| Crystal | Space group | Method | Compression modulus [GPa] |
|---|---|---|---|
| Pd2Au2Cu | C2/m | DFT (PBEsol) | 185 |